Simulation summary

We ran rev-vdW-DF2 on C2H5 adsorbed on Ru(10-15) and found that its net Bader charge on the adsorbate is -0.19 e, its work function change on adsorption (one adsorbate per 1.35 nm²) is -0.44 eV and its highest harmonic wavenumber of the adsorbate is 3045 cm-1.

We ran r²SCAN+rVV10 on P42/nmc tetragonal HfO2 containing 25% tin on the metal sites (fully relaxed Hf24Sn8O64 supercell, one special quasi-random structure) (remark: the tetragonal cell is distorted, and is tetragonal only on average) and found that its effective coordination number of Sn is 5.7, its mean bond length of Sn is 2.061 Å, its effective coordination number of Hf is 6.2, its mean bond length of Hf is 2.119 Å, its effective coordination number of O is 3.0 and its mean bond length of O is 2.104 Å.

When H at an interstitial site in a-In2O3 (mean across sites) is calculated with DFT-r2SCAN (remark: a learned potential made the glass; probably too shallow; leaves out levels buried in the valence band, so may be too shallow), the filled Kohn-Sham level of H relative to the conduction band minimum (charge -1) is -0.78 eV.

We ran ωB97X-D3(BJ) on gaseous Al(O2CH)3⁻ (doublet, rearranged, anion of: tris(formato)aluminium) (remark: the ion is at best metastable) and found that its zero-point energy is 1.931 eV.

We ran harmonic transition-state theory on rev-vdW-DF2 on loss of one H atom from adsorbed CF3CHCHC(CF3)O to the surface, forming CF3CCHC(CF3)O* and H*, on Al-terminated CuAl2(001) (θ phase) (remark: this method missed its lab check on barriers) and found that its log10 of the forward rate constant in s⁻¹ (200 °C) is -0.2, its log10 of the forward rate constant in s⁻¹ (300 °C) is 2.2, its log10 of the forward rate constant in s⁻¹ (400 °C) is 4.0 and its log10 of the reaction probability per collision from the gas (300 °C) is 0.0.

We ran harmonic transition-state theory on r²SCAN+rVV10//rev-vdW-DF2 on the step in which adsorbed W(CH3)Cl5 and adsorbed H react to give adsorbed WCl5 and adsorbed CH4 on W(110) (remark: the same calculation in rev-vdW-DF2 missed its lab check on barriers; the path may rise further; the barrier may be far too high, as the path may not begin at the reactant's lowest pose; only an estimate, as no saddle converged) and found that its log10 of the forward rate constant in s⁻¹ (200 °C, per site at unit coverages) is 10.1, its log10 of the forward rate constant in s⁻¹ (300 °C, per site at unit coverages) is 10.7, its log10 of the forward rate constant in s⁻¹ (400 °C, per site at unit coverages) is 11.1 and its log10 of the backward rate constant in s⁻¹ (300 °C, per site at unit coverages) is -12.5.

We ran scalar-relativistic CCSD(T) on a pair of neutral Be and Ne atoms in vacuum (lowest electronic state found, head-on collision, vs. center-of-mass energy) (remark: not checked against measurements) and found that its distance of closest approach (at 1 eV) is 1.790 Å, its distance of closest approach (at 3 eV) is 1.280 Å, its distance of closest approach (at 10 eV) is 0.987 Å, its distance of closest approach (at 30 eV) is 0.778 Å, its distance of closest approach (at 100 eV) is 0.566 Å and its distance of closest approach (at 300 eV) is 0.3635 Å.

When the etch step (*Ge)(*GeH)(*Si)SiF + HF(g) + H2O(g) → (*Ge)(*Si)SiF2 + *GeH2 + H2O(g) (HF breaking the Si-Ge dimer bond, with H2O as the proton's relay) on Si0.5Ge0.5(100)-(2×1) surface, each dimer atom capped by one H (one Si at the site coordinated before the step to F at 1.61 Å, Si at 2.36 Å and Ge at 2.39 and 2.45 Å, 1.22 nm² simulation cell) is calculated with rev-vdW-DF2//r²SCAN+rVV10 (remark: r2SCAN+rVV10 missed its lab check on barriers; a higher saddle may lie on the way; a lower path may exist; one random arrangement of the alloy; the saddle covers only a later part of the step), the activation barrier (from the adsorbed state) is 0.83 eV and the transition-state energy (relative to the separated reactants) is 0.03 eV.

We ran DFT-PBEsol on interstitial Sn in diamond cubic Si (space group Fd-3m) (in the lowest form on its migration path) (remark: the same calculation in r2SCAN missed its lab check) and found that its relaxation volume (charge +2, Fermi level at the valence band top) is 23.0 Å³ and its relaxation volume (charge +2, Fermi level at the conduction band bottom) is 17.0 Å³.

We ran ωB97M-V/SMD//B3LYP-D4 with 12 explicit outer waters on the aqueous half-reaction [Cu(OH)3(H2O)] + H2O + e⁻ ⇌ [Cu(OH)3(H2O)2]⁻ (remark: the method's mean absolute error on like measurements is 0.19 V) and found that its standard reduction potential vs SHE is 1.80 V.

When Ir on Si's site in α-quartz SiO2 (space group P3221) (net spin 1 μB at charge +2 and 0 μB at charge +1) is calculated with DFT-HSE06 (remark: the carrier changes its orbital on the way; such barriers missed their lab check, and real ones can be far lower), the classical capture barrier from the configuration-coordinate curves (hole capture at charge +1) is 0.23 eV and the Marcus capture barrier (hole capture at charge +1) is 0.21 eV.

When an O atom (bonded to 3 In and 1 Zn; 2.82 Å from the defect) at an O vacancy (charge +2; the missing O was bonded to 2 In and 1 Zn; nearest metals In at 2.1 Å, Zn at 2.2 Å, In at 2.3 Å, Zn at 2.9 Å and In at 2.9 Å) in amorphous ternary oxide containing indium and zinc in a mole ratio of 1 to 1 is calculated with HSE06 on r²SCAN geometries (remark: such values missed their lab check; a learned potential made the glass), the quadrupole coupling C_Q of ¹⁷O is -2.40 MHz.